DFT results

When an atomically thin sheet of InSb$_5$Te$_9$ in Cm (2-layer-thick film) is calculated with HSE06+D3 (remark: doubtful), the VBM depth below vacuum is 5.14 eV.
We ran HSE06 hybrid DFT on a neutral vacancy on the As sublattice (V$_{\mathrm{As}}$) (site 1 of 2) in K$_2$As$_3$ in Fmmm (in the potassium-rich limit, using a cell of 30 atoms) (remark: doubtful: it includes the strain energy of another functional's geometry) and found that its defect formation energy is 0.13 eV.